Calculated properties

Crystal; Symmetry; System; expt.; Method; Remark; Electron affinity [eV]
Bi2Sb4Te6Se3; -; sheet; -; GGA-PBE; -; 4.58
scheelite-type PWO(001); I41/a, No. 88; 8.7 Å thick film; -; GGA-PBE; -; 3.87
B2 potassium iodide(110); -; 9.2 Å thick film; KI (Fm-3m): electron affinity = 1.1 eV; GGA-PBE; -; 2.00
GaSc2N3(010); Immm, No. 71; 8.9 Å thick film; -; GGA-PBE; -; 3.12
CuPt-ordered In0.5Ga0.5Sb(11-20); -; 4.5 Å thick film; -; GGA-PBE; -; 3.76
BiSb3S3Te3; Cm; sheet, 1 layer; -; HSE06@PBE; doubtful; 3.84
rutile germania(100); P42/mnm, No. 136; 13.3 Å thick film; -; r²SCAN; -; 5.92
magnesium bromide (MgBr2); -; sheet; -; r²SCAN; -; 2.78
6H-zinc sulphide(10-10); -; 10.8 Å thick film; ZnS (cubic, F-43m): electron affinity = 3.9 eV (298 K); revPBE+D3; -; 3.69
In4Se3S; C2/m; sheet, 2 layers; -; r2SCAN+D3(BJ); -; 4.39
SiCO4; -; (010) film, film thickness ~8 Å, plane indexed on the ordered lattice; -; MS2; -; 2.56
chalcopyrite silver thiogallate(110); -; 12.0 Å thick film; -; PBE+D3(BJ); -; 4.09
InAl2P3; P3m1; (11-20) surface, 8.0 Å film; -; GGA-PBE; -; 4.14
HfSnO4; Cmmm; (100) surface, 13.7 Å film; -; HSE06@PBE; -; 5.76
boron nitride (BN); -; germanium-for-nitrogen substitution in a sheet, substituted fraction x = 1/16; -; HSEsol; -; 4.19
TiSiO4; Cmmm; (100) surface, 15.7 Å film; -; BLYP; -; 6.33